Computed values

Formula  Case  Theory  Remark  Result
reaction Mo((CH3)3CN)2(N(CH3)2)* → Mo((CH3)3CN)2* + N(CH3)2* on Mo(110)  -  harmonic transition-state theory on optB88-vdW//rev-vdW-DF2  the same calculation in rev-vdW-DF2 missed its lab check on barriers; a ligand is bound by another atom than usual  log10 of the backward rate constant in s⁻¹ (300 °C, per site at unit coverages) 2.2
reaction Al(CH3CH(CH2)CH3)2(acac)* → Al(CH3CH(CH2)CH3)2* + acac* on Al-terminated θ-CuAl2(001)  acac: acetylacetonate  harmonic transition-state theory on RPBE//rev-vdW-DF2  the surface itself rearranges; DFT didn't follow the whole path  log10 of the backward rate constant in s⁻¹ (300 °C, per site at unit coverages) 2.2
the reaction Co(tmeda)Cl2* + Al(N(CH3)2)2* → Co(tmeda)Cl* + Al(N(CH3)2)2Cl* on Al/Co-terminated CoAl(110)  tmeda: tetramethylethylenediamine  harmonic transition-state theory on RPBE//rev-vdW-DF2  close to its periodic image, so may depend on the cell's size; only an estimate, as no saddle converged  log10 of the backward rate constant in s⁻¹ (300 °C, per site at unit coverages) -4.5
the reaction BHCl* → BCl* + H* on Ru(0001)  -  harmonic transition-state theory on optB88-vdW//rev-vdW-DF2  the same calculation in rev-vdW-DF2 missed its lab check on barriers  log10 of the backward rate constant in s⁻¹ (300 °C, per site at unit coverages) 10.0
reaction NH3* + Cl* → NH2* + HCl* on Si-terminated CoSi2(111)  -  harmonic transition-state theory on r2SCAN+rVV10//rev-vdW-DF2  the same calculation in rev-vdW-DF2 missed its lab check on barriers  log10 of the backward rate constant in s⁻¹ (300 °C, per site at unit coverages) 9.4
surface reaction BH2N(C(CH3)(NCH3))(CH3)(ads) → Me-amd(ads) + BH2(ads) on Ir(111)  Me-amd: N,N'-dimethylacetamidinate  harmonic transition-state theory on r2SCAN+rVV10//rev-vdW-DF2  the same calculation in rev-vdW-DF2 missed its lab check on barriers; only an estimate, as no saddle converged; further bonds break past the saddle  log10 of the backward rate constant in s⁻¹ (300 °C, per site at unit coverages) 6.1; log10 of the reaction probability per collision from the gas (300 °C) 0.0
the reaction Al(CH3CH(CH2)CH3)I2* → AlI2* + CH3CH(CH2)CH3* on Al-terminated Al3Ti(110)  -  harmonic transition-state theory on RPBE//rev-vdW-DF2  -  log10 of the backward rate constant in s⁻¹ (300 °C, per site at unit coverages) 8.1; log10 of the reaction probability per collision from the gas (300 °C) -2.8
*SiH2Cl → *SiHCl + *H over W(110)  -  harmonic transition-state theory on rev-vdW-DF2  this method missed its lab check on barriers  log10 of the backward rate constant in s⁻¹ (300 °C, per site at unit coverages) 8.9
decomposition of adsorbed MoO(NH3)Cl2 to adsorbed MoOCl2 and NH3 over the Mo/N-terminated (001) surface of β-Mo2N  -  harmonic transition-state theory on optB88-vdW//rev-vdW-DF2  the same calculation in rev-vdW-DF2 missed its lab check on barriers; the program warned about an electronic state  log10 of the backward rate constant in s⁻¹ (300 °C, per site at unit coverages) 6.8
reaction Ru(chd)(CO)3* → Ru(cyclo[CH2CHCHCHCHCH])(CO)3* + H* on Al-terminated RuAl(100)  chd: 1,3-cyclohexadiene  harmonic transition-state theory on rev-vdW-DF2  this method missed its lab check on barriers; the barrier may be too low, as DFT didn't follow the whole path  log10 of the backward rate constant in s⁻¹ (300 °C, per site at unit coverages) 3.0; log10 of the reaction probability per collision from the gas (300 °C) -0.1
the reaction SiH2OCH(CH3)2* → SiHOCH(CH3)2* + H* on Si-terminated C49-TiSi2(021) (axes a < c < b)  -  harmonic transition-state theory on rev-vdW-DF2  this method missed its lab check on barriers; the surface itself rearranges  log10 of the backward rate constant in s⁻¹ (300 °C, per site at unit coverages) 9.0
Si3H8* → SiH3SiHSiH3* + H* on Co/Si-terminated CoSi(100)  -  harmonic transition-state theory on r2SCAN+rVV10//rev-vdW-DF2  the same calculation in rev-vdW-DF2 missed its lab check on barriers; it probably has a faster way to split; no saddle was found on the path; the slab's lower magnetic state isn't used  log10 of the backward rate constant in s⁻¹ (300 °C, per site at unit coverages) 7.4; log10 of the reaction probability per collision from the gas (300 °C) 0.0
reaction MoF5* + SiI3* → MoF4* + SiFI3* on the Si-terminated tetragonal MoSi2(112) surface  -  harmonic transition-state theory on optB88-vdW//rev-vdW-DF2  the same calculation in rev-vdW-DF2 missed its lab check on barriers; an adsorbate has partly split; only an estimate, as no saddle converged  log10 of the backward rate constant in s⁻¹ (300 °C, per site at unit coverages) -16.0
the reaction NbH(Cp)* → NbH* + (Cp)* on Si-terminated NbSi2(10-12)  -  harmonic transition-state theory on RPBE//rev-vdW-DF2  the surface itself rearranges; no saddle, and the path may rise further  log10 of the backward rate constant in s⁻¹ (300 °C, per site at unit coverages) 8.6
O3(ads) → O2(ads) + O(ads) on acetylacetonate-covered Rh(111) (1.9 ligands/nm²)  1.57 nm² cell, acac: acetylacetonate  harmonic transition-state theory on optB88-vdW//rev-vdW-DF2  the same calculation in rev-vdW-DF2 missed its lab check on clean surfaces' barriers; the layer rearranges into a higher form than its reference, and a lower one may exist; no saddle, as the path falls straight to the products; may be too fast, as any rise to the separated fragments isn't counted; a reactant or product has no intact minimum  log10 of the backward rate constant in s⁻¹ (300 °C, per site at unit coverages) -7.1
the reaction Si2H6* → SiH3SiH2* + H* on Si-terminated tetragonal WSi2(112)  -  harmonic transition-state theory on RPBE//rev-vdW-DF2  -  log10 of the backward rate constant in s⁻¹ (300 °C, per site at unit coverages) -1.2; log10 of the reaction probability per collision from the gas (300 °C) -8.2
reaction Ti(CH3CH(CH2)CH3)Br3* + H* → TiBr3* + CH3CH(CH3)CH3* on Al-terminated γ-TiAl(110)  -  harmonic transition-state theory on RPBE//rev-vdW-DF2  may include the slab's own magnetism; a much lower path may exist  log10 of the backward rate constant in s⁻¹ (300 °C, per site at unit coverages) -2.7
dissociation of Si2H6* into SiH3SiH2* and H* on the Si-terminated TiSi(210) surface (lattice parameters b < c < a)  -  harmonic transition-state theory on rev-vdW-DF2  this method missed its lab check on barriers; the barrier may be far too high, as the path may not begin at the reactant's lowest pose  log10 of the backward rate constant in s⁻¹ (300 °C, per site at unit coverages) 7.1; log10 of the reaction probability per collision from the gas (300 °C) 0.0
the reaction SiH3I* → SiH3* + I* on Si-terminated NiSi2(111)  -  harmonic transition-state theory on RPBE//rev-vdW-DF2  -  log10 of the backward rate constant in s⁻¹ (300 °C, per site at unit coverages) 0.1; log10 of the reaction probability per collision from the gas (300 °C) -9.6
the reaction cyclo[C(CH2CH3)(SiI2)CHCHCHCH]* → (EtCp)* + SiI2* on Ni/Si-terminated NiSi(111)  -  harmonic transition-state theory on optB88-vdW//rev-vdW-DF2  the same calculation in rev-vdW-DF2 missed its lab check on barriers; the surface itself rearranges; a bond is so stretched that an adsorbate may be little more than its pieces  log10 of the backward rate constant in s⁻¹ (300 °C, per site at unit coverages) 2.9
*CH3CH2I → *CH3CHI + *H over Cu(111)  -  harmonic transition-state theory on RPBE//rev-vdW-DF2  -  log10 of the backward rate constant in s⁻¹ (300 °C, per site at unit coverages) 6.1; log10 of the reaction probability per collision from the gas (300 °C) -19.7
CH2CC(a) → CHCC(a) + H(a) on the Si-terminated (10-12) face of TaSi2  -  harmonic transition-state theory on RPBE//rev-vdW-DF2  the surface itself rearranges  log10 of the backward rate constant in s⁻¹ (300 °C, per site at unit coverages) 5.0
C2H6* ⟶ C2H5* + H* dissociation on the mixed Ru/Si-terminated (110) facet of RuSi (CsCl type)  -  harmonic transition-state theory on RPBE//rev-vdW-DF2  -  log10 of the backward rate constant in s⁻¹ (300 °C, per site at unit coverages) 7.9; log10 of the reaction probability per collision from the gas (300 °C) -14.7
reaction Ti(NH3)CpCl2* → Ti(HCl)(NH2)CpCl* on N/Ti-terminated TiN(100)  -  harmonic transition-state theory on r2SCAN+rVV10//rev-vdW-DF2  the same calculation in rev-vdW-DF2 missed its lab check on barriers; close to its periodic image, so may depend on the cell's size; only an estimate, as no saddle converged  log10 of the backward rate constant in s⁻¹ (300 °C) 0.3